DD-RSH-CAM with spin-orbit coupling run on orthorhombic YAlGeO₅ [Pbam, #55] finished: computed energy by which the lowest direct gap exceeds the band gap with the DD-RSH-CAM functional = 0.03 eV
DD-RSH-CAM with spin-orbit coupling run on monoclinic RbAlS₃ [Cc, #9] finished: computed energy by which the lowest direct gap exceeds the band gap with the DD-RSH-CAM functional = 0.10 eV
DD-RSH-CAM with spin-orbit coupling run on tetragonal CsYSe₄ [P4/nbm, #125] finished: computed energy by which the lowest direct gap exceeds the band gap with the DD-RSH-CAM functional = 0.65 eV
DD-RSH-CAM with spin-orbit coupling run on orthorhombic Y₂MgS₄ [Pnma, #62] finished: computed energy by which the lowest direct gap exceeds the band gap with the DD-RSH-CAM functional = 0.00 eV
DD-RSH-CAM with spin-orbit coupling run on monoclinic AgGeSiP₃ [Cc, #9] finished: computed energy by which the lowest direct gap exceeds the band gap with the DD-RSH-CAM functional = 0.30 eV
DD-RSH-CAM with spin-orbit coupling run on ZnTe [P6422] finished: computed energy by which the lowest direct gap exceeds the band gap with the DD-RSH-CAM functional = 0.02 eV
DD-RSH-CAM with spin-orbit coupling run on tetragonal Cu₂InBSe₄ [I4̄, #82] finished: computed energy by which the lowest direct gap exceeds the band gap with the DD-RSH-CAM functional = 0.00 eV
DD-RSH-CAM with spin-orbit coupling run on Ag2SiP2 [I-42d] finished: computed energy by which the lowest direct gap exceeds the band gap with the DD-RSH-CAM functional = 0.02 eV
DD-RSH-CAM with spin-orbit coupling run on tetragonal Al₂GeS [I4̄2d, #122] finished: computed energy by which the lowest direct gap exceeds the band gap with the DD-RSH-CAM functional = 0.37 eV
DD-RSH-CAM run on monoclinic Li₂BeSiO₄ [Pc, #7] finished: computed energy by which the lowest direct gap exceeds the band gap with the DD-RSH-CAM functional = 0.30 eV
DD-RSH-CAM with spin-orbit coupling run on hexagonal YGaO₃ [P6₃cm, #185] finished: computed energy by which the lowest direct gap exceeds the band gap with the DD-RSH-CAM functional = 0.05 eV
DD-RSH-CAM with spin-orbit coupling run on Cd2Ge2AsP3 [C2] finished: computed energy by which the lowest direct gap exceeds the band gap with the DD-RSH-CAM functional = 0.00 eV
DD-RSH-CAM with spin-orbit coupling run on tetragonal ordered AlSb₀.₅As₀.₅ [P4̄m2, #115] finished: computed energy by which the lowest direct gap exceeds the band gap with the DD-RSH-CAM functional = 0.00 eV
DD-RSH-CAM with spin-orbit coupling run on Zr3SnO8 [P2] finished: computed energy by which the lowest direct gap exceeds the band gap with the DD-RSH-CAM functional = 0.13 eV
DD-RSH-CAM with spin-orbit coupling run on tetragonal Al₂SiTe [I4̄2d, #122] finished: computed energy by which the lowest direct gap exceeds the band gap with the DD-RSH-CAM functional = 0.00 eV
DD-RSH-CAM with spin-orbit coupling run on tetragonal Pb₃O₄ finished: computed energy by which the lowest direct gap exceeds the band gap with the DD-RSH-CAM functional = 0.03 eV